Formula	Space group	Functional	Remark	Result
cubic Sr₂AlSbO₆	Fm-3m	r²SCAN+rVV10	-	shear modulus 122 GPa; Young modulus 299 GPa
orthorhombic ZrCoSi(112) slab	Pnma	r²SCAN	-	work function Φ 4.05 eV
rhombohedral ZnInGaO₄	R3m	r²SCAN, harmonic	-	single-axis r.m.s. atomic displacement √⟨u²⟩ of In at T = 298 K (r2SCAN meta-GGA) 0.0671 Å
orthorhombic Ca₄Ti₃O₁₀(001) slab	Pbca	r²SCAN+rVV10	-	surface energy 1.08 J/m2
BiFeO	P2/c	r²SCAN+rVV10	-	total magnetic moment per atom 0.00 Bohr magnetons per atom
orthorhombic FeGaAl	Pmmm	r²SCAN	-	volume 15.4 A^3/atom
tetragonal MgGeAs₂	I-42d	r²SCAN+rVV10	-	bulk elastic modulus 61 GPa
orthorhombic CsErZnTe₃	Cmcm	HSEsol	without LO-TO splitting	highest optical phonon frequency at Γ 193 cm^-1
Mn3Si2Se6	P-31c	r²SCAN	-	bulk elastic modulus 47 GPa
scheelite-type LaAsO₄	-	r²SCAN+rVV10	-	mass per unit volume 5.83 g/cm³; formation energy ΔE_cp relative to the most competing phases -203 meV per atom; E_coh 5.77 eV atom⁻¹
trigonal Ni₃AlO₆	P-3m1	r²SCAN, with independent particles	-	imaginary refractive index k of the film at 365 nm 1.17; n (film, λ = 365 nm) 2.19
monoclinic Cd₂Sn₂As₃P	C2	HSE	-	volume 27.6 A^3/atom
trigonal Mg₂Al₂Se₄S	P-3m1	Boltzmann equation in r²SCAN+rVV10	-	ratio of coherence conductivity κ_c to total lattice thermal conductivity κ_L at 300 K (BTE with the r2SCAN functional) 2.57 %; κ_lat anisotropy (most conductive over least conductive direction) at T = 300 K in r2SCAN with a dispersion correction 8.42; r2SCAN BTE phonon thermal conductivity κ_ph in the direction of poorest heat conduction at 300 K 0.92 W/mK; mean relative phonon linewidth at 300 K (dispersion-corrected r2SCAN) 2.3 %; average κ_L at 300 K (BTE, r2SCAN) 5.46 W/mK
TmMn6Sn6	P6/mmm	r²SCAN	-	ΔH_f -0.18 eV atom⁻¹
hexagonal Sc₃SeS₂(20-21) slab	P6₃/mmc	r²SCAN	-	surface energy 0.90 J/m2
tetragonal Gd₂MoO₆	I4₁/acd	r²SCAN+U	-	maximum magnetic moment on an individual atom 6.85 μ_B; μ_0M 0.00 T; lowest energy among non-FM spin configurations, referenced to FM -4 meV per magnetic atom